## ordered GaP0.2As0.8(100) surface (#119), slab thickness = 6.0 Å
SevenNet-l3i5 (machine-learned potential) results
surface energy: 0.62 J/m^2

## Zr2C (dizirconium carbide) (#166), (10-11) slab, slab thickness = 11.3 Å
GGA-PBEsol results
surface energy: 2.36 J/m^2

## Pd2Co3Fe5(101) surface (#123), slab thickness = 8.1 Å
PET-OMat-S (machine-learned potential) results
surface energy: 2.23 J/m^2

## AlPtLa(001) surface (#62), slab thickness = 11.7 Å
GGA-PBEsol results
surface energy: 1.40 J/m^2